DFT results

Fe4Pd3Ni (space group C2/m, no. 12), (010) facet, 5.4 Å thick layer by GGA-PBEsol → net magnetic moment 1.68 μB per atom
Fe7Ni3, thin film exposing the (100) face, approx. thickness: 13 Å, orientation: {110} (parent cubic basis), substitution: Mn for outermost Fe by HSE → net magnetic moment 2.41 μB per atom
MnFe2Co (space group Pmm2), (110) surface, 7.9 Å film by r²SCAN → net magnetic moment 2.82 μB per atom
ZrTiMoO6 (space group P1, no. 1) by r²SCAN → net magnetic moment 0.22 μB per atom
CoNi (space group P-6m2), (11-20) surface, 3.7 Å film by LDA → net magnetic moment 1.24 μB per atom
VTe3 (space group P2_1/m, no. 11), two-dimensional (2D) nanosheet, 1L by rev-vdW-DF2 → net magnetic moment 0.15 μB per atom
Cd4FeOTe2Se2 (space group C2, no. 5) by r²SCAN → net magnetic moment 0.40 μB per atom
Fe (iron), thin film exposing the (0001) face, about 8 Å thick, with indium in place of the outermost iron by LDA → net magnetic moment 0.36 μB per atom
MnFe3 (space group I4/mmm, no. 139), (100) facet, 6.9 Å thick layer by r²SCAN → net magnetic moment 2.95 μB per atom
Fe5Ga (space group C2/m), (100) surface, 10.3 Å film by HSE → net magnetic moment 2.39 μB per atom
ZrCrAlC (space group P-6m2), (11-20) surface, 7.7 Å film by GGA-PBEsol → net magnetic moment 0.19 μB per atom
RhNi3 (space group Pmmn, no. 59) by GAM → net magnetic moment 0.84 μB per atom
CaMnF6 (space group C2/m, no. 12), (100) facet, 7.8 Å thick layer by HSEsol → net magnetic moment 0.38 μB per atom
CrRu2 (space group C2/m, no. 12), (001) facet, 18.1 Å thick layer by BEEF-vdW → net magnetic moment 0.18 μB per atom
Cs2MnBr6, thin film exposing the (111) face, thickness t ≈ 12 Å (ordered-cell indices), Tl substitution at the outermost Cs sites by LDA → net magnetic moment 0.33 μB per atom
FeMoO4Cl (space group P4/nmm, no. 129), two-dimensional (2D) nanosheet, 1L by optB88-vdW (remark: not the ground state) → net magnetic moment 0.71 μB per atom
Nb4Mn5Al (space group P4/mmm), (110) surface, 8.6 Å film by BEEF-vdW → net magnetic moment 0.43 μB per atom
CoPt2Ni4 (space group R3m, no. 160), (11-20) facet, 5.2 Å thick layer by r²SCAN+rVV10 → net magnetic moment 0.88 μB per atom
Fe2TlSe2 (space group I4/mmm), (100) surface, 3.6 Å film by r²SCAN → net magnetic moment 1.26 μB per atom
NaBa2RuO6 (space group Fm-3m, no. 225), (110) facet, 8.7 Å thick layer by GGA-PBEsol → net magnetic moment 0.10 μB per atom
TiMn2Sb (space group Fm-3m, no. 225), (110) facet, 4.2 Å thick layer by r²SCAN (remark: doubtful) → net magnetic moment 1.26 μB per atom
Mn5Fe3Co4Sn2Si2 (space group I-42m, no. 121) by HSE (remark: doubtful: the cell isn't fully relaxed) → net magnetic moment 2.28 μB per atom
VRu3Ge2 (space group P4/mmm, no. 123), (101) facet, 8.5 Å thick layer by r²SCAN → net magnetic moment 0.00 μB per atom
V2AgO6 (space group P-1), (100) surface, 6.9 Å film by HISS (remark: doubtful) → net magnetic moment 0.11 μB per atom